With r²SCAN, we obtain for an extra La atom in amorphous SiOₓ with x = 1.5 (charge state +1, averaged over cells) (remark: the glass is a bond-switching model) an elastic strain energy of the glass network at the migration transition state of 8.04 eV.

With r²SCAN, we obtain for an added La atom in a-SiN:H (H content 20 at.%) (charge state +1, averaged over cells) (remark: the glass is a bond-switching model) an elastic strain energy of the glass network at the migration transition state of 6.55 eV.

With r²SCAN, we obtain for an extra Li atom in amorphous Si3N4 (charge +1, mean over cells) (remark: a learned potential made the glass) an elastic strain energy of the glass network at the migration transition state of 1.11 eV.

Calculations on an extra Al atom in amorphous La2Si2O7 (charge +1, mean over cells) with r²SCAN (remark: a learned potential made the glass; a saddle is unconfirmed) yield an elastic strain energy of the glass network at the migration transition state of 6.51 eV.